hexagonal Bi4Hf5 (space group P63/mcm) | r2SCAN+rVV10 (remark: with spin-orbit coupling) | energy relative to competing phases 139 meV per atom